Computed values

| compound | symmetry | system | theory | result | observed |
|---|---|---|---|---|---|
| AgAlCl4 | P-42c | - | DFT (r2SCAN) | lowest optical phonon at the zone centre (negative if imaginary) 17.10 cm⁻¹ | - |
| hexagonal InGa2Sb3 | P6_3mc, hexagonal | - | SevenNet-l3i5+D3(BJ) (machine-learned potential) | shear modulus (Hill average) 14.27 GPa; Young's modulus (Hill average) 38.05 GPa; elastic constant C11 56.56 GPa; elastic constant C12 27.85 GPa; elastic constant C13 26.18 GPa; elastic constant C33 69.37 GPa | - |
| CoPt | Pm-3m | - | revTPSS | formation energy 0.10 eV per atom | CoPt (P4/mmm): formation enthalpy -26.8 kJ/mol (ordered) |
| monoclinic CSi9 | Cm, monoclinic | -2.4% uniaxial strain along [001] | DFT (r2SCAN) | lattice constant a 12.21 Å; lattice constant b 3.702 Å; lattice constant c 8.852 Å; density 2.509 g/cm³; mean distance to the nearest neighbour 2.166 Å; shortest distance from Si to its first shell of neighbours 1.903 Å | - |